Computed values

formula; system; functional; remark; result
slab model of the orthorhombic Pca21 ZrO2 (011) surface (free-standing, 12 cation layers); polar axis along c, 3 H2O adsorbed on each surface and 1 H⁺ transferred from the positive to the negative surface per 38 Å² cell; one-shot HSE06 on r2SCAN+rVV10 orbitals and geometries; not checked against measurements; "E_surf (mean of both faces, relative to the crystal and free H2O at 0 K) -0.03 J/m²; total energy referenced to the bulk monoclinic (P21/c) crystal and isolated H2O molecules at T = 0 K 57.4 meV per cation; parent-crystal ΔE vs. bulk monoclinic (P21/c) 62.4 meV per cation"
a-SiO2 with OH coverage of 4.1 nm⁻²; "N atom (in C8H25MoN4; bonded to 2 C and Mo; one of 3 alike) of reacted Mo(NMe2)4 (turned into C8H25MoN4 (with H from the slab, on O)), adsorption density 0.69 nm⁻²"; PBEsol ΔSCF on r2SCAN+rVV10 geometries; "its lab check passed, but had no case like this; one small patch, and a learned potential made the glass; the surface is metastable, as it has a lower form; other products may be lower"; N 1s XPS peak position on a binding-energy scale zeroed at the adsorbate-free surface's vacuum level and calibrated with one measured line 403.14 eV
slab model of the orthorhombic Pca21 Hf0.5Zr0.5O2 (011) surface (free-standing, 8 cation layers); polar axis: c, ordering: alternate Hf and Zr planes, adsorbate loading per face: 1 HCl per 37 Å²; one-shot HSE06 on r2SCAN+rVV10 orbitals and geometries; "not checked against measurements; includes the effect of the field from its faces' net charge; it may have no barrier to the lower form; only metastable"; "slab energy in excess of the bulk crystal and free HCl at 0 K, divided by the total area of both surfaces 0.765 J/m²; total energy referenced to the bulk monoclinic (P21/c) crystal and isolated HCl molecules at T = 0 K 289.8 meV per cation"
amorphous Al2O3 with 7.2 OH per nm²; "isopropoxodimethylaluminium adsorbed on a full inhibitor layer of aniline (bound by aniline + OH* → C6H6N* + H2O; 4.5 per nm²), 1.11 nm² cell, gas at 10 Pa"; transition-state theory on r2SCAN+rVV10; "not checked against measurements; one patch of a glass that a learned potential made; the slab has a lower form; with estimated vibrations"; log10 of the fractional coverage of physisorbed or chemisorbed intact molecules in equilibrium with the gas at 250 °C, not counting reactions -9.2